At the r²SCAN level, RbMg₂As₂H in I4mm, #107 shows a total magnetic moment per atom of 0.00 Bohr magnetons per atom.
According to isotropic Eliashberg theory in r2SCAN, NaLuRhH6 in F-43m has a Tc (isotropic Migdal–Eliashberg) of 0.6 K.
At the r²SCAN level, Yb₂ReOs₃ in P6₃/mmc, #194 shows a D_calc of 17.38 g/cm^3, an energy relative to competing phases of -16 meV/atom, an E_coh of 6.20 eV atom⁻¹ and a total density of states (TDOS) at EF of 1.38 per eV per atom.
According to r²SCAN, Heusler Ni₂ZrIn has an intrinsic resistivity at 300 K of 44.9 micro-ohm cm.
According to r²SCAN, RaGaGeH in P3m1, #156 has a formation energy per atom of -0.52 eV atom⁻¹.
According to r2SCAN+rVV10, ordered Cs₀.₅Na₀.₅BeCl₃ in P1, #1 has a formation energy per atom of -1.95 eV atom⁻¹.
At the r²SCAN level, ZnBe₂S₃ in Cc, #9 shows a V/N of 16.0 Å^3/atom.
According to r2SCAN, of the electrons alone, HgV2O6 in C2/m has a birefringence Δn of 0.191 and a n of 2.391.
At the r²SCAN level, NbP3O10 in P-1 shows a V/N of 14.4 Å^3/atom.
At the PET-MAD, harmonic (on a structure that the potential relaxed and DFT didn't) level, SrInGaTe₄ in I4̄, #82 (element: Sr) shows a minimum optical mode frequency at Γ from a machine-learning force field (MLFF, imaginary modes negative) of 53 cm^-1, a highest Γ-point phonon frequency without LO-TO splitting (machine-learning potential) of 206 cm^-1, a phonon ω_min over cell-doubling q (ML potential, < 0 if imaginary) of 30 cm^-1, a largest imaginary phonon frequency from a machine-learning potential (given as negative, 0 if none) of 0 cm^-1, a highest phonon frequency from a machine-learned interatomic potential of 217 cm^-1 and an average phonon frequency from a machine-learning interatomic potential of 105 cm^-1.
According to G0W0@r2SCAN (with r2SCAN's spin-orbit coupling added), Hg₂MoO₄ in Cmcm, #63 has a calculated minimum direct band gap (G0W0+SOC) of 3.83 eV and a calculated minimum direct gap minus fundamental gap from G0W0 with spin-orbit coupling of 0.00 eV.
According to G0W0@r2SCAN, before the exciton, sphene (CaTiSiO₅) in C2/c, #15 has a calculated fundamental gap from G0W0 without electron–hole interaction of 5.39 eV.